{"formula": "HfRhAs", "sg": "Pnma", "case": "point defect Ga_As, 1 in 8", "xc": "HSE06", "average DOS within approximately ±0.4 eV of the Fermi level [states/eV per atom]": 0.302}
{"formula": "SrPd4Bi2", "sg": "P42/mnm", "xc": "optB88-vdW", "average DOS within approximately ±0.4 eV of the Fermi level [states/eV per atom]": 0.544}